DFT results

compound	space group	method	calculated band gap [eV]
Co4RhNi	P-6m2, No. 187	r2SCAN+rVV10	0.0